First-principles data

With GGA-PBEsol, we obtain for Ba2Si (space group Pnma) a Hill shear modulus of 13.25 GPa, an isotropic Young's modulus in the Voigt–Reuss–Hill (VRH) scheme of 33.92 GPa, a Poisson's ratio (Voigt–Reuss–Hill average) of 0.280, an isotropic aggregate V<sub>P</sub> of 3.067 km s⁻¹, a v<sub>t</sub> (polycrystal) of 1.696 km s⁻¹ and an elastic Debye temperature θ<sub>D</sub> of 169.8 K.